DFT results

- AgAuSSe in R3m, (11-20) slab, 4.0 Å film: PBEsol calculated band gap 0.00 eV